Calculated properties

crystal  symmetry  theory  energy relative to the fcc structure [meV/atom]
Xe  Fmmm  HSE06+D3  12.80